Computed values

Task: estimate the PBEsol result for Pb2HfZrO6 (space group P4mm) (2 + 2 superlattice).
Answer: volume 14.2 Å³ per atom

Task: estimate the PET-OMat-S (machine-learned potential) result for trigonal Hg2CdZnS4 (space group P3m1, trigonal) (SL with (m, n) = (2, 2)).
Answer: volume 25.0 Å³ per atom

Q: What does r2SCAN give for orthorhombic AlGa3Sb2As2 (space group Amm2, orthorhombic) (SL with (m, n) = (1, 1))?
A: The volume is 25.8 Å³ per atom.

Q: What does PBEsol give for Co2PdPtNi2 (space group P3m1) (2 + 2 superlattice)?
A: The volume is 12.2 Å³ per atom.

Q: What does SevenNet-l3i5 (machine-learned potential) give for tetragonal Sn2Pb2Se2TeS (space group P4/mmm, tetragonal) (SL with (m, n) = (1, 1))?
A: The volume is 29.6 Å³ per atom.

Task: estimate the r2SCAN result for orthorhombic VTiSi2 (space group Immm, orthorhombic).
Answer: volume 13.6 Å³ per atom

Task: estimate the PBEsol result for monoclinic Au2Ag2Pt (space group P2/m, monoclinic) (SL with (m, n) = (1, 1)).
Answer: volume 16.3 Å³ per atom

Q: What does r2SCAN+D3(BJ) give for TiSeS (space group P3m1) (3 + 3 superlattice)?
A: The volume is 20.4 Å³ per atom.

Task: estimate the r2SCAN result for monoclinic ordered NiSi0.25Ge0.75 (space group Pm, monoclinic).
Answer: volume 12.9 Å³ per atom

Q: What does r2SCAN+D3(BJ) give for TaNbSeSTe2 (space group P3m1) (1 + 1 superlattice)?
A: The volume is 24.0 Å³ per atom.

Task: estimate the MACE-MPA-0 (machine-learned potential) result for Al3Ga3P4As2 (space group Cm) (2 + 2 superlattice).
Answer: volume 21.7 Å³ per atom

Task: estimate the r2SCAN result for InGaSb2 (space group P3m1) (4 + 4 superlattice).
Answer: volume 32.1 Å³ per atom